Simulation summary

Task: estimate the HSE result for substitutional gallium on the zinc site in orthorhombic Mg4NiZn in Fmmm (substituted fraction x = 1/4).
Answer: density of states N(E) averaged over approximately EF ± 0.4 eV 0.317 states/eV per atom

Task: estimate the rev-vdW-DF2 result for a neutral zirconium vacancy (site 1 of 2) in trigonal HfZrSe2Te2 in P3m1 (48-atom simulation cell) (remark: doubtful: the cell, or its vacuum, may be too small for this result).
Answer: density of states N(E) averaged over approximately EF ± 0.4 eV 0.269 states/eV per atom